At the LDA level, Cd4SnSSe4 (#160) shows a density of states within about 0.2 eV of the Fermi level of 0.107 states/eV per atom.